Computed values

Crystal, Symmetry, measured, Functional, Bulk modulus B [GPa]
TcCo2B, Cmcm, -, r2SCAN, 235
Al8TaNb7O32, P2, -, r2SCAN, 252
MgSn2VO6, P-1, -, r²SCAN+U, 53
ordered LiGa0.75Al0.25Ge, P-4m2, -, PBEsol, 57
NiMnSc, Imma, -, r2SCAN, 111
Cs3HSe2O8 phase III, -, -, r2SCAN, 22
chalcopyrite SnCdAs2, -, -, r²SCAN+rVV10, 58
Ni2Fe, Cmcm, -, r2SCAN, 204
ThCr2Si2-type BaRu2As2, I4/mmm, -, r2SCAN, 85
ZnFeP2, P6_3/mmc, -, r2SCAN, 84
Mg3Cu2O5, C2, -, r²SCAN+U, 163
ZrO2, P3, ZrO2 (phase not stated): bulk modulus = 212 GPa, r2SCAN, 172